formula	space group	case	functional	result
PtPdNi2	Cm	neutral Pd vacancy, 36-atom cell	DFT-r2SCAN	electronic DOS in a window of about ±0.4 eV centered on the Fermi energy 0.919 states/eV per atom; electron spin polarization in an energy window around EF -62.79 %; total magnetization of the cell 20.97 Bohr magnetons; largest atomic spin magnetic moment 1.040 Bohr magnetons
Hf3TiSe5Te3	P3m1	-	DFT-r2SCAN	electronic DOS in a window of about ±0.4 eV centered on the Fermi energy 0.256 states/eV per atom
GaAl₅	P3̄m1	-	PBEsol+D3(BJ)	electronic DOS in a window of about ±0.4 eV centered on the Fermi energy 0.408 states/eV per atom
ScHf₃N₂	P3̄m1	-	DFT-HSE06	electronic DOS in a window of about ±0.4 eV centered on the Fermi energy 0.519 states/eV per atom